Formula  Symmetry  System  Method  Remark  Result
RhSi  Pnma  Ru on Rh's site  optB86b-vdW on r2SCAN geometries  not checked against measurements  defect formation energy of dissolved Ru, chemical potentials fixed by bulk Ru and bulk Rh 0.52 eV
divanadium nitride  P-31m  O interstitial (O_i), most stable configuration, O chemical potential from H2O (reactant) and H2 (product)  PBEsol on rescaled r2SCAN geometries  not checked against measurements  energy of solution ΔE_sol (ZPE not included) 0.26 eV; solution energy E_sol with r²SCAN ZPE 0.05 eV
molybdenum monophosphide  P-6m2  Os substituting for Mo (Os_Mo), rich limits from the elemental reference phases or the onset of spontaneous vacancy formation, neglecting secondary compound phases  PBEsol on r2SCAN geometries  not checked against measurements  heat of solution of bulk osmium at the Mo-rich limit 1.58 eV; heat of solution of bulk osmium at the P-rich limit 0.05 eV
purple gold  Fm-3m  Ru substituting for Au (Ru_Au), rich limits from the elemental reference phases or the onset of spontaneous vacancy formation, neglecting secondary compound phases  r2SCAN meta-GGA  not checked against measurements  heat of solution of bulk ruthenium at the Au-rich limit 0.33 eV; heat of solution of bulk ruthenium at the Al-rich limit -1.12 eV
dititanium nitride  P42/mnm  bound Cl–vacancy pair, with the vacancy on the Ti site,, Cl with 5 Ti and 4 N neighbors, incl. Ti vacancy formation, μ_Cl from HCl with H2 as product, μ_Ti from pure Ti  RPBE on rescaled r2SCAN geometries  not checked against measurements  energy of solution ΔE_sol (ZPE not included) 4.05 eV; solution energy E_sol with r²SCAN ZPE 4.06 eV
interstitial Rh in amorphous Al3O3N  -  q = +3, midgap Fermi level, mean over the most stable site in each supercell  r2SCAN+rVV10 on r2SCAN geometries  not checked against measurements; a learned potential made the glass; the glass settled further in some cells  E_sol vs. bulk Rh 5.31 eV; solution energy referenced to the isolated Rh atom -0.48 eV
interstitial Rh in amorphous SiBCN containing 8% H  -  charge state q = 0, lowest-energy site per supercell, averaged over supercells  r2SCAN meta-GGA  not checked against measurements; the glass is a bond-switching model; the guest binds to a flaw of the glass in some cells; the glass settled further in some cells; charge or spin leaves the guest in some cells  E_sol vs. bulk Rh 0.47 eV; solution energy referenced to the isolated Rh atom -4.94 eV
tantalum mononitride  P-6m2  Sb substituting for Ta (Sb_Ta), rich limits from the elemental reference phases or the onset of spontaneous vacancy formation, neglecting secondary compound phases  PBEsol on r2SCAN geometries  not checked against measurements  heat of solution of bulk antimony at the Ta-rich limit 5.58 eV; heat of solution of bulk antimony at the N-rich limit 2.91 eV
GeSe (amorphous)  -  one H2O molecule, guest in the most stable position of one cell, its centre 1.11 Å from the nearest atom of the empty glass, nearest guest–host pair O–Ge at 2.00 Å  rev-vdW-DF2 on r2SCAN+rVV10 geometries  not checked against measurements; a learned potential made the glass  gas insertion energy E_ins (w.r.t. the free gas, negative for binding) -0.26 eV
Ta2AlC  P63/mmc  Y substituting for Ta (Y_Ta)  PBEsol on r2SCAN geometries  not checked against measurements  defect formation energy of dissolved Y, chemical potentials fixed by bulk Y and bulk Ta 0.82 eV
an extra Ni atom in amorphous AlN  -  charge +1, Fermi level at mid-gap, mean over cells' lowest sites  r2SCAN meta-GGA  not checked against measurements; a learned potential made the glass  E_sol vs. bulk Ni 1.33 eV; solution energy referenced to the isolated Ni atom -3.26 eV
trinickel silicide  Pm-3m  bound Ar–vacancy pair, with the vacancy on the Ni site,, Ar coordinated by 11 Ni + 1 Si, with an Si_Ni antisite, including the vacancy formation energy, μ_Ar from Ar gas, μ_Ni of elemental Ni  r2SCAN+rVV10 on rescaled r2SCAN geometries  not checked against measurements  energy of solution ΔE_sol (ZPE not included) 8.67 eV; solution energy E_sol with r²SCAN ZPE 8.71 eV